First-principles data

Calculations on GaO3Sc (R3c, #161) with HSE yield a calculated band gap Eg of 5.70 eV. With TPSS, we obtain for In2N5Sc2Y (R3m, #160) (remark: doubtful: it includes the strain energy of another functional's geometry) an enthalpy of formation of -1.05 eV/atom.